Calculations on Y substituting for Zr in tetragonal ordered Hf0.5Zr0.5NiGe2 (P4mm) (1 in 4) with MS0 yield an electronic DOS in a window of about ±0.4 eV centered on the Fermi energy of 0.601 states/eV per atom.

With r²SCAN, we obtain for Rb3KNa2Bi2 (P3m1) a lattice parameter along the a axis of 5.803 Å and a c-axis length of 11.70 Å.